C (Fd-3m), slip by 1/2[1-10] on (111), in the shuffle set, under 2% compressive biaxial strain in the plane by PBEsol on r2SCAN geometries (remark: not checked against measurements) => unstable stacking fault energy γ_usf with in-plane relaxation also allowed 8990 mJ/m²
clean Si(001)-2×1, with its top layer of Ge, reaction C (second layer) + Ge (top layer) → C (top layer) + Ge (second layer) (direct exchange between the top two layers; the two bonded atoms swap places directly, with no adatom or vacancy to help), 2.36 nm² cell by transition-state theory on r2SCAN+rVV10 (remark: not checked against measurements) => log10 of the rate constant in s⁻¹ at 400 °C -4.7, log10 of the rate constant in s⁻¹ at 600 °C -0.5, log10 of the rate constant in s⁻¹ at 800 °C 2.2, log10 of the rate constant in s⁻¹ at 1000 °C 4.0
ZnO (P63mc) with Mg on 1.39% of the Zn sites (5.9×10²⁰ cm⁻³), periodic array of neutral dopants, at the undoped r2SCAN lattice, no spin-orbit coupling by TASK on r2SCAN geometries (remark: not checked against measurements) => doped-to-undoped conduction band velocity ratio at the filling level for one electron per dopant, corrected for supercell band folding 1, spectral weight retained by the unfolded CB at the energy that one electron per dopant would fill it to 100 %, projection of the conduction band onto Mg atoms at the Fermi energy for one electron per dopant atom 0.1 %, fraction of the conduction band on the replaced host atom prior to doping, at the filling level for one electron per dopant 0.7 %
porous organosilicate glass (SiCOH) with two methyl groups to three Si (modelled as Si27C18O45H54), reaction Si-O + NH3 → Si-NH2 + H-O of one molecule with one Si-O bond, at one 1.64 Å bond picked for a low transition state, with the attacked Si bonded to 3 O and 1 C, and the leaving O to 2 Si at an angle of 131° to the bond by r2SCAN+rVV10 (remark: this method missed its lab check on reaction energies; the glass is a bond-switching model) => reaction energy relative to the gas-phase molecule and the pristine glass (negative = exothermic) 0.29 eV
HfSiO4 (I41/amd), vacancy of Hf, charge +2, spin 1, about C2 symmetry, nucleus: Hf with 8 O at 2.11 to 2.29 Å, 4.23 Å from the atom with the most spin, mean of 2 alike by HSE06 (remark: the state is in doubt; the isotropic part lacks core polarization) => hafnium-177 hyperfine interaction tensor eigenvalue closest to zero -0.48 MHz, principal component of A(¹⁷⁷Hf) with the second-largest magnitude -0.64 MHz, ¹⁷⁷Hf principal hyperfine coupling constant (largest in magnitude) -0.70 MHz
gas-phase reaction AlH2(vinyl) → AlH3 + C2H2 by transition-state theory on ωB97M(2)//PBE0-D3(BJ) (remark: not checked against measurements) => log10 k∞ (s⁻¹) at 200 °C -8.0, log10 k∞ (s⁻¹) at 300 °C -4.3, log10 k∞ (s⁻¹) at 400 °C -1.7
α-Al2O3 (R-3c), interstitial Si by HSE06 => d_min(Si–O), q = +4 1.77 Å, d_min(Si–O), q = +3 1.63 Å, d_min(Si–O), q = +2 1.66 Å, d_min(Si–O), q = 0 1.83 Å, d_min(Si–O), q = -2 1.71 Å, d_min(Si–Al), q = -4 2.15 Å
clean InP(110), surface In atom (bonded to 3 P, and to F of the adsorbate; 0.3 Å below the adsorbate-free surface's top heavy atom) beside reacted F2 (split into F (on P) and F (on In)), coverage 0.68 per nm² by PBEsol ΔSCF on r2SCAN+rVV10 geometries (remark: its lab check passed, but had no case like this; other products may be lower) => In 3d5/2 core-level shift with respect to the substrate line -0.19 eV